amorphous oxide with a metal composition of In:Ga:Zn = 1:2:1, Ga atom (with a share of the trapped electrons; neighbours O at 1.86, 1.87 and 1.92 Å; nearest metal In at 2.64 Å; 1.7 Å from the defect) at an O vacancy (charge 0; the missing O was bonded to 1 In, 1 Ga and 1 Zn; nearest metals In at 1.3 Å, Ga at 1.7 Å, Zn at 3.2 Å, In at 3.4 Å and Zn at 3.5 Å); LAK on r2SCAN geometries (remark: such values missed their lab check; a learned potential made the glass; includes a lasting rearrangement of the glass); ⁷¹Ga quadrupole coupling C_Q (eQV_zz/h) -14.5 MHz; ηQ 0.69
amorphous In-Ga-Zn oxide (In:Ga:Zn = 1:4:1), Ga atom (neighbours O at 1.82, 1.86, 1.91 and 1.94 Å; nearest metal Ga at 3.03 Å; 3.27 Å from the defect) at interstitial H (charge +1; as a hydroxyl; nearest metals Ga at 2.4 Å, Ga at 2.4 Å, Ga at 2.8 Å, Zn at 2.9 Å and Ga at 3.0 Å); LAK on r2SCAN geometries (remark: such values missed their lab check; a learned potential made the glass); ⁷¹Ga quadrupole coupling C_Q (eQV_zz/h) 19.0 MHz; ηQ 0.23
amorphous oxide with a metal composition of In:Ga:Zn = 1:1:4, Ga atom (bonded to 4 O; 3.27 Å from the defect) at interstitial H (charge +1; as a hydroxyl; nearest metals Zn at 2.3 Å, Ga at 2.4 Å, Zn at 2.5 Å, Ga at 2.6 Å and Zn at 3.1 Å); r2SCAN (remark: such values missed their lab check; a learned potential made the glass; includes a lasting rearrangement of the glass); ⁷¹Ga quadrupole coupling C_Q (eQV_zz/h) -29.0 MHz; ηQ 0.48
amorphous Ga-Zn mixed oxide with a molar Ga-to-Zn ratio of 5:1, Ga atom (bonded to 4 O; 3.88 Å from the defect) at interstitial H (charge +1; as a hydroxyl; nearest metals Ga at 2.3 Å, Zn at 2.4 Å, Zn at 2.8 Å, Ga at 3.0 Å and Ga at 3.3 Å); r2SCAN (remark: such values missed their lab check; a learned potential made the glass); ⁷¹Ga quadrupole coupling C_Q (eQV_zz/h) -25.4 MHz; ηQ 0.28
amorphous In-Ga mixed oxide with a molar In-to-Ga ratio of 2:1, Ga atom (bonded to 4 O; 3.38 Å from the defect) at interstitial H (charge +1; as a hydroxyl; nearest metals In at 2.4 Å, In at 2.4 Å, In at 3.0 Å, Ga at 3.1 Å and Ga at 3.1 Å); HSE06 on r2SCAN geometries (remark: such values missed their lab check; a learned potential made the glass); ⁷¹Ga quadrupole coupling C_Q (eQV_zz/h) 16.0 MHz
amorphous form of Ga2O3, Ga atom (with a share of the trapped electrons; neighbours O at 1.91, 1.91 and 1.92 Å; nearest metal Ga at 2.53 Å; 1.49 Å from the defect) at an O vacancy with one H 3.0 Å away (charge -1; as H on metal; the missing O was bonded to 3 Ga; the metals nearest to the vacant site are Ga at 1.5 Å, Ga at 1.8 Å, Ga at 2.3 Å, Ga at 3.2 Å and Ga at 3.5 Å); LAK on r2SCAN geometries (remark: such values missed their lab check; a learned potential made the glass; metals trap two of the electrons); ⁷¹Ga quadrupole coupling C_Q (eQV_zz/h) -25.7 MHz; ηQ 0.19
amorphous In-Ga-Zn oxide (In:Ga:Zn = 2:1:1), Ga atom (bonded to 4 O; 3.22 Å from the defect) at an O vacancy with one H 2.1 Å away (charge -1; as H on metal; the missing O was bonded to 2 In and 1 Ga; the metals nearest to the vacant site are Ga at 1.5 Å, In at 1.7 Å, In at 2.3 Å, Ga at 3.8 Å and In at 3.9 Å); LAK on r2SCAN geometries (remark: such values missed their lab check; a learned potential made the glass; metals trap two of the electrons, and in HSE06 such forms are almost never as stable as charge +1); ⁷¹Ga quadrupole coupling C_Q (eQV_zz/h) 17.3 MHz
amorphous In-Ga mixed oxide with a molar In-to-Ga ratio of 1:1, Ga atom (bonded to 5 O; to 4 O without the defect; 3.61 Å from the defect) at interstitial H (charge -1; as H on metal; nearest metals Ga at 1.5 Å, Ga at 1.7 Å, Ga at 2.9 Å, In at 3.0 Å and In at 3.3 Å); r2SCAN (remark: such values missed their lab check; a learned potential made the glass; usually not the lowest form at this charge; the sign means little, as η is near 1); ⁷¹Ga quadrupole coupling C_Q (eQV_zz/h) -14.3 MHz; ηQ 0.90
amorphous In-Ga-Zn oxide (In:Ga:Zn = 2:1:3), Ga atom (bonded to 5 O; 3.76 Å from the defect) at interstitial H (charge -1; as a hydroxyl; nearest metals Zn at 2.3 Å, In at 2.5 Å, Zn at 2.6 Å, In at 2.8 Å and In at 2.8 Å); LAK on r2SCAN geometries (remark: such values missed their lab check; a learned potential made the glass; it may ionize in a larger cell; metals trap two of the electrons, and in HSE06 such forms are almost never as stable as charge +1); ⁷¹Ga quadrupole coupling C_Q (eQV_zz/h) 10.4 MHz
amorphous oxide with a metal composition of In:Ga:Zn = 2:3:1, Ga atom (bonded to 4 O at 1.82 to 1.90 Å), sample 5, generated by quenching, no defect introduced; LAK on r2SCAN geometries (remark: such values missed their lab check; a learned potential made the glass); ⁷¹Ga quadrupole coupling C_Q (eQV_zz/h) 15.7 MHz
amorphous In-Ga mixed oxide with a molar In-to-Ga ratio of 1:5, Ga atom (bonded to 4 O; to 5 O without the defect; 2.64 Å from the defect) at an O vacancy with two H 4.0 and 5.8 Å away (charge +2; as one H on metal and a hydroxyl; the missing O was bonded to 3 Ga; the metals nearest to the vacant site are Ga at 2.1 Å, Ga at 2.2 Å, Ga at 2.6 Å, Ga at 2.8 Å and Ga at 3.0 Å); HSE06 on r2SCAN geometries (remark: such values missed their lab check; a learned potential made the glass; includes a lasting rearrangement of the glass); ⁷¹Ga quadrupole coupling C_Q (eQV_zz/h) 24.2 MHz
amorphous oxide with a metal composition of In:Ga:Zn = 5:1:3, Ga atom (bonded to 5 O; to 4 O without the defect; 3.36 Å from the defect) at an O vacancy with one H 2.5 Å away (charge -1; as H on metal; the missing O was bonded to 2 In, 1 Ga and 1 Zn; the metals nearest to the vacant site are In at 1.8 Å, In at 1.9 Å, In at 2.7 Å, In at 3.3 Å and Ga at 3.6 Å); r2SCAN (remark: such values missed their lab check; a learned potential made the glass; it may ionize in a larger cell; metals trap two of the electrons, and in HSE06 such forms are almost never as stable as charge +1); ⁷¹Ga quadrupole coupling C_Q (eQV_zz/h) 11.2 MHz; ηQ 0.89
amorphous Ga-Zn mixed oxide with a molar Ga-to-Zn ratio of 1:2, Ga atom (bonded to 4 O at 1.80 to 1.88 Å), sample 7, generated by quenching, no defect introduced; LAK on r2SCAN geometries (remark: such values missed their lab check; a learned potential made the glass); ⁷¹Ga quadrupole coupling C_Q (eQV_zz/h) -8.3 MHz
amorphous In-Ga mixed oxide with a molar In-to-Ga ratio of 1:2, Ga atom (bonded to 4 O; 3.97 Å from the defect) at an O vacancy (charge 0; the missing O was bonded to 2 In and 1 Ga; nearest metals Ga at 1.6 Å, In at 1.7 Å, In at 2.7 Å, In at 2.9 Å and Ga at 3.4 Å); r2SCAN (remark: such values missed their lab check; a learned potential made the glass); ⁷¹Ga quadrupole coupling C_Q (eQV_zz/h) 13.2 MHz; ηQ 0.37
amorphous form of InGaZnO4, Ga atom (bonded to 4 O; 3.84 Å from the defect) at interstitial H (charge -1; as H on metal; nearest metals Zn at 1.6 Å, In at 1.9 Å, Zn at 2.5 Å, Ga at 3.5 Å and Ga at 3.5 Å); HSE06 on r2SCAN geometries (remark: such values missed their lab check; a learned potential made the glass; usually not the lowest form at this charge); ⁷¹Ga quadrupole coupling C_Q (eQV_zz/h) -19.3 MHz
amorphous Ga-Zn oxide (Ga:Zn = 1:1), Ga atom (bonded to 4 O; 2.86 Å from the defect) at an O vacancy holding two H (charge +2; as one H on metal and a hydroxyl; the missing O was bonded to 2 Ga and 1 Zn; nearest metals Ga at 1.8 Å, Zn at 2.2 Å, Ga at 2.9 Å, Zn at 3.1 Å and Ga at 3.2 Å); r2SCAN (remark: such values missed their lab check; a learned potential made the glass); ⁷¹Ga quadrupole coupling C_Q (eQV_zz/h) -25.7 MHz; ηQ 0.82